DFT results

low-cristobalite SiO₂(101) (single-silanol coverage: 4.9 nm⁻²), band of the umbrella of CH3 bonded to O (2 modes per cell) at the reacting site after the step O-Hf(OMe)3* + H2O → O-Hf(OH)(OMe)2* + MeOH (earlier: Hf(OMe)4 monomer binds at O-H and loses OMe as MeOH), in-plane cell area of 1.6 nm²; rev-vdW-DF2 (remark: such values missed their lab check in r2SCAN+rVV10; the product may have lower forms); intensity-weighted mean harmonic frequency 1429 cm^-1